{"formula": "Ru2CuAl", "sg": "I4/mmm, No. 139", "case": "at the lattice parameters of Pt2CuAl", "xc": "r2SCAN", "remark": "without LO-TO splitting", "maximum zone-center phonon frequency (no LO-TO splitting) [cm⁻¹]": 297}
{"formula": "LaSc2Cu", "sg": "P4mm", "case": "on the lattice of LaY2Cu", "xc": "HSE12s", "remark": "without LO-TO splitting", "maximum zone-center phonon frequency (no LO-TO splitting) [cm⁻¹]": 158}
{"formula": "La2AuCu", "sg": "Pm, No. 6", "xc": "PET-OMat-S (machine-learned potential)", "remark": "without LO-TO splitting", "maximum zone-center phonon frequency (no LO-TO splitting) [cm⁻¹]": 117}
{"formula": "GaAlO3", "sg": "P2_1/m, No. 11", "case": "at the lattice parameters of ScAlO3", "xc": "MACE-MPA-0 (machine-learned potential)", "remark": "without LO-TO splitting", "maximum zone-center phonon frequency (no LO-TO splitting) [cm⁻¹]": 703}